Calculated properties

PtPdAuCd (P2/m) by WC => density of states N(E) averaged over approximately EF ± 0.2 eV 0.489 states/eV per atom, mean magnitude of the group velocity on the Fermi surface 5.876 10⁵ m/s
ZrCuHg2 (F-43m), +3% biaxial strain in the (001) plane by DFT (PBEsol) => density of states N(E) averaged over approximately EF ± 0.2 eV 0.412 states/eV per atom, mean magnitude of the group velocity on the Fermi surface 5.484 10⁵ m/s, total energy per atom referenced to zero strain 6.201 meV atom⁻¹
Ni5Zn4Ga (P4/m) by DFT-LDA => density of states N(E) averaged over approximately EF ± 0.2 eV 0.528 states/eV per atom
SnSeTe (P3m1), on the lattice of PtSeTe by PBE+D3(BJ) => density of states N(E) averaged over approximately EF ± 0.2 eV 0.377 states/eV per atom, mean magnitude of the group velocity on the Fermi surface 9.716 10⁵ m/s, c11 178.6 GPa, c12 109.3 GPa, c13 149.1 GPa, c33 139.3 GPa